First-principles data

DFT-HSE06 predicts that BaYPuO₆ (space group P3̄1c) has a calculated band gap of 3.2 eV.